Calculated properties

WMoSr4O8 in Cmmm, #65 by MS2 (remark: doubtful: it includes the strain energy of another functional's geometry) => mixing energy relative to Sr2MoO4 and Sr2WO4 in the I4/mmm structure -28.55 meV/atom
SrCO3 in Imm2, #44, Si_C, sublattice concentration 1/8 by GGA-PBEsol => calculated largest E_g near the Fermi energy 3.450 eV, calculated E_gap (HOMO-LUMO) 3.450 eV
Zn8Ca3Sr in P3m1, #156, H_i×, supercell size: 36 atoms by GGA-PBEsol => near-Fermi-level density of states (DOS, window half-width ≈ 0.4 eV) 0.450 states/eV per atom
Bi3Se3O in P63/m, (0001) surface, 9.0 Å film by r²SCAN => surface energy γ 0.2 J/m^2
RhMo5Nb6 (001) surface in Immm, #71, thickness t = 13.5 Å by HSE => near-Fermi-level density of states (DOS, window half-width ≈ 0.2 eV) 0.591 states/eV per atom
Sc3Ir2Zn in P4/mmm, (101) surface, 9.1 Å film by r²SCAN (remark: doubtful) => near-Fermi-level density of states (DOS, window half-width ≈ 0.2 eV) 0.679 states/eV per atom
La4CoTe2 in I4/mmm by r²SCAN => lattice constant a 4.892 angstrom, c-axis length 18.01 angstrom, mass per unit volume 6.701 g cm⁻³, mean nearest-neighbour (NN) spacing 2.896 angstrom, minimum interatomic distance 2.446 angstrom
Zn3HgS2Te2 in Cm, #8 by r2SCAN0 => calculated bandgap 1.1 eV
CuZn3Ga in Cmcm, (010) surface, 11.5 Å film by optPBE-vdW => workfunction 4.3 eV
MnTiSc2Si2 in P-4m2, #115 by GGA-PBEsol => lattice constant a 3.723 angstrom, c-axis length 7.023 angstrom, mass per unit volume 4.245 g cm⁻³, mean nearest-neighbour (NN) spacing 2.603 angstrom, minimum interatomic distance 2.538 angstrom
Cd5S3Te2 in R3m, #160 by PET-MAD-S 1.6 (machine-learned potential) => elastic tensor component C44 13.44 GPa, Poisson's ratio (Voigt–Reuss–Hill average) 0.356, longitudinal acoustic velocity (polycrystalline average) 3.636 km s⁻¹, polycrystalline transverse sound velocity 1.721 km s⁻¹, Θ_D (elastic) 187.8 K
WTeO6 in R-3 by r²SCAN => photon energy at which the absorption coefficient reaches 10 μm⁻¹ 3.244 eV, reflectivity at 589 nm 18.97 %, real refractive index (589 nm) 2.543, extinction coefficient k at 589 nm 0.000, real refractive index (193 nm) 1.283, extinction coefficient k at 193 nm 1.259